compound	space group	case	theory	remark	result
TiAl	P4/mmm	L10 structure, in hydrostatic tension	r2SCAN meta-GGA	run without spin, though a magnetic state lies lower at the highest stress	frequency of the softest non-translational phonon mode in a small supercell under 14% mean linear strain (negative values denote imaginary modes) 0.96 THz
tetragonal TiO2	No. 141	anatase structure, in tension along [110], other stresses relaxed	r2SCAN meta-GGA	-	lowest phonon frequency at 5% tensile strain (small-supercell wavevectors, translational modes excluded, negative if imaginary) 1.58 THz
hexagonal MoS2	No. 194	2H polytype, in shear on (0001) along [2-1-10], other stresses relaxed	r2SCAN+rVV10	-	minimum phonon frequency over q-points commensurate with a small supercell at a shear strain of 6.1% (excluding acoustic modes at Γ, imaginary given as negative) 0.60 THz
Ni2Al3	P-3m1	D513 structure, in tension along [2-1-10], other stresses relaxed	r2SCAN meta-GGA	-	lowest phonon frequency at 12.5% tensile strain (small-supercell wavevectors, translational modes excluded, negative if imaginary) 2.70 THz; lowest phonon frequency at 15% tensile strain (small-supercell wavevectors, translational modes excluded, negative if imaginary) 1.10 THz
cubic CdTe	No. 216	in compression along [100], other stresses relaxed	r2SCAN meta-GGA	past the first instability in r2SCAN	lowest vibrational frequency of a small supercell strained 30% in compression (rigid translations removed, imaginary shown as negative) -0.26 THz
hexagonal TiB2	No. 191	AlB2-type structure, in shear on (0001) along [1-100], other stresses relaxed	r2SCAN meta-GGA	-	minimum phonon frequency over q-points commensurate with a small supercell at a shear strain of 24.5% (excluding acoustic modes at Γ, imaginary given as negative) 1.89 THz
Y2O3	Ia-3	bixbyite-type structure, in tension along [100], other stresses relaxed	r2SCAN meta-GGA	-	ν_min of the Γ optical modes at 12.5% tensile strain, imaginary as negative 2.80 THz; ν_min of the Γ optical modes at 17.5% tensile strain, imaginary as negative 1.61 THz
cubic CaO	No. 225	in shear on (001) along [110], other stresses relaxed	r2SCAN meta-GGA	-	minimum phonon frequency over q-points commensurate with a small supercell at a shear strain of 24.5% (excluding acoustic modes at Γ, imaginary given as negative) 2.08 THz
cubic BAs	No. 216	in tension along [211], other stresses relaxed	r2SCAN meta-GGA	-	lowest phonon frequency at 15% tensile strain (small-supercell wavevectors, translational modes excluded, negative if imaginary) 4.21 THz
cubic RuSi	No. 221	in tension along [221], other stresses relaxed	r2SCAN meta-GGA	-	lowest phonon frequency at 5% tensile strain (small-supercell wavevectors, translational modes excluded, negative if imaginary) 2.91 THz
cubic PtAl2	No. 225	fluorite-type structure, under a constant hydrostatic pressure of 4 GPa, in tension along [100], other stresses relaxed, stress and strain counted from the hydrostatic state	r2SCAN meta-GGA	-	lowest phonon frequency at 7.5% tensile strain (small-supercell wavevectors, translational modes excluded, negative if imaginary) 1.41 THz
hexagonal CdSe	No. 186	wurtzite structure, in shear on (10-10) along [-12-10], other stresses relaxed	r2SCAN meta-GGA	-	minimum phonon frequency over q-points commensurate with a small supercell at a shear strain of 24.5% (excluding acoustic modes at Γ, imaginary given as negative) 0.76 THz